First-principles data

## tetragonal Sc₂Fe₆N [#123]
MACE-MPA-0 (machine-learned potential) results
ΔEf: -0.10 eV/atom

## RuWCo2 [Pmm2], 3 + 3 superlattice
PBEsol results
ΔEf: 0.02 eV/atom

## orthorhombic Co₂Ta₂TiZr [#65], 1 + 1 superlattice
PBEsol results
ΔEf: -0.25 eV/atom

## Ti2Ru3Bi2 [R3m]
BLYP results
remark: doubtful: it includes the strain energy of another functional's geometry
ΔEf: -0.05 eV/atom

## tetragonal TiHfGe [#127], 1 + 1 superlattice
r2SCAN-L results
remark: doubtful: it includes the strain energy of another functional's geometry
ΔEf: -0.57 eV/atom

## Ni2Pd2GeSi [P4/mmm], 2 + 2 superlattice
r2SCAN results
ΔEf: -0.39 eV/atom

## tetragonal NiHf₄ [#139]
OFR2 results
remark: doubtful: it includes the strain energy of another functional's geometry
ΔEf: -0.16 eV/atom

## FeMoCoPt [P4/nmm], 1 + 1 superlattice
BEEF-vdW results
ΔEf: -0.10 eV/atom

## Sc2TeSe [R3m]
PBEsol results
ΔEf: -1.47 eV/atom

## tetragonal PtPdNi₂Si₂ [#99], 1 + 1 superlattice
LAK results
remark: doubtful: it includes the strain energy of another functional's geometry
ΔEf: -0.56 eV/atom

## tetragonal Zn₄S₂SeTe [#115]
PET-OMat-S (machine-learned potential) results
ΔEf: -0.67 eV/atom

## tetragonal Al₄RhPd [#129], 2 + 2 superlattice
r2SCAN results
ΔEf: -0.68 eV/atom

## orthorhombic Sc₃LaAs₄ [#65]
BEEF-vdW results
remark: doubtful: it includes the strain energy of another functional's geometry
ΔEf: -1.33 eV/atom

## trigonal SnAlBaH [#156]
HSE06 results
ΔEf: -0.59 eV/atom

## AgIn3SbAsSe2 [Pmm2], 1 + 1 superlattice
AM05 results
remark: doubtful: it includes the strain energy of another functional's geometry
ΔEf: -0.26 eV/atom

## orthorhombic V₂HfP [#63]
PBEsol results
ΔEf: -0.85 eV/atom